First-principles data

At the r2SCAN-D4//ωB97X-D3(BJ) level, the reactant complex of the gas-phase abstraction Ir(EtCp)(cod) + OH → Ir(cyclo[C(CHCH3)CHCHCHCH])(cod) + H2O (doublet; cod: 1,5-cyclooctadiene) (remark: not checked against measurements) shows an enthalpy at 298 K relative to the separated reactants of -140.1 kJ/mol. At the PBE0-D3(BJ)//ωB97X-D3(BJ) level, an intermediate of the gas-phase oxidative addition Mo(CH2CHCH2)Cp(CO) + Si2H6 → Mo(CH2CHCH2)(SiH3)2Cp(CO) (singlet, with both the old and the new bonds) (remark: not checked against measurements) shows an enthalpy at 298 K relative to the separated reactants of -148.7 kJ/mol. According to ωB97M-V//ωB97X-D3(BJ), the reactant complex of the gas-phase reaction MoH2Cp2 + SiH3OSiOSiH3 → MoH(SiH(OSiH3)2)Cp2 (singlet; second reactant: a molecular model of a twofold Si, which is a silylene; surface modeled: silica) (remark: not checked against measurements) has an enthalpy at 298 K relative to the separated reactants of -39.5 kJ/mol. According to PW6B95-D3(BJ)//ωB97X-D3(BJ), the complex formed between SiCl3(CH2CH2CH3) and Si(NH2)3 in the gas phase before they react to yield SiCl2(CH2CH2CH3) and SiCl(NH2)3 (doublet; second reactant: a molecular model of a K centre, which is a threefold Si with an unpaired electron; surface modeled: silicon nitride) (remark: not checked against measurements) has an enthalpy at 298 K relative to the separated reactants of -22.8 kJ/mol. At the PW6B95-D3(BJ)//ωB97X-D3(BJ) level, the IrH(CO)3···AlH2Cl product complex formed by gas-phase ligand exchange between IrCl(CO)3 and AlH3 (singlet) (remark: not checked against measurements) shows an enthalpy at 298 K relative to the separated reactants of -216.0 kJ/mol. According to r2SCAN-D4//ωB97X-D3(BJ), the pre-reactive complex for gas-phase ligand exchange between SiCl(CH3)3 and AlH3 to form SiHCl(CH3)2 and AlH2(CH3) (singlet) (remark: not checked against measurements) has an enthalpy at 298 K relative to the separated reactants of -49.0 kJ/mol. According to r2SCAN-D4//ωB97X-D3(BJ), the reactant complex of the gas-phase oxygen transfer Ir(MeCp) + N2O → IrO(MeCp) + N2 (triplet) (remark: not checked against measurements; strong spin-orbit coupling is left out) has an enthalpy at 298 K relative to the separated reactants of -161.0 kJ/mol. According to PBE0-D3(BJ)//ωB97X-D3(BJ), the reactant complex of the gas-phase abstraction Ru(EtCp)(dmpd) + OH → Ru(cyclo[C(CHCH3)CHCHCHCH])(dmpd) + H2O (doublet; dmpd: 2,4-dimethylpentadienyl) (remark: not checked against measurements) has an enthalpy at 298 K relative to the separated reactants of -42.2 kJ/mol. At the ωB97M-V//ωB97X-D3(BJ) level, the product complex of the gas-phase abstraction TiCpCl3 + H → TiCpCl2 + HCl (doublet) (remark: not checked against measurements) shows an enthalpy at 298 K relative to the separated reactants of -131.7 kJ/mol. At the PW6B95-D3(BJ)//ωB97X-D3(BJ) level, the product complex of the gas-phase ligand exchange HfF4 + Al(CH3)2Cl → HfClF3 + Al(CH3)2F (singlet) (remark: not checked against measurements) shows an enthalpy at 298 K relative to the separated reactants of -147.8 kJ/mol. According to PBE0-D3(BJ)//ωB97X-D3(BJ), the product complex of the gas-phase reaction Si(OCH3)3(CH2CH2CH3) + Si(OH)(NH2)3 → Si(NH2)3(OSi(OCH3)2(CH2CH2CH3)) + CH3OH (singlet; second reactant: a molecular model of a silanol on nitride; surface modeled: silicon nitride) (remark: not checked against measurements) has an enthalpy at 298 K relative to the separated reactants of -64.5 kJ/mol. At the PBE0-D3(BJ)//ωB97X-D3(BJ) level, the product complex of the gas-phase abstraction Ni(dmap)2 + OH → Ni(CH3N(CH3)CH2C(CH3)O)(dmap) + H2O (doublet; dmap: 1-dimethylamino-2-propoxide) (remark: not checked against measurements) shows an enthalpy at 298 K relative to the separated reactants of -202.9 kJ/mol.